| Formula | System | Functional | Remark | Combined adsorption energy of the two reactant molecules before reaction (negative = exothermic) [eV] | Reaction energy ΔE = E(separated products) − E(separated reactants) [eV] | Energy of the adsorbed products relative to the separated reactants, before desorption [eV] | Desorption energy (E_des) of the gas-phase product [eV] |
|---|---|---|---|---|---|---|---|
| OH-covered amorphous SiO2 (4.1 nm⁻²) | etch step (*O)2SiF2 + HF(g) + HF(g) → (*O)SiF3 + *OH + HF(g) (HF breaking the Si-O back bond, with a second HF as the proton's relay; once the site has reacted with 1 HF), initial bond lengths at one Si site: Si–F 1.57 and 1.58 Å, Si–O 1.59 and 1.61 Å, cell area 1.45 nm² | ωB97M-V//r2SCAN+rVV10 | not checked against measurements; one patch of a glass that a learned potential made; one site of one small amorphous model; the surface is metastable, as it has a lower form | -1.18 | -0.62 | -1.11 | 0.49 |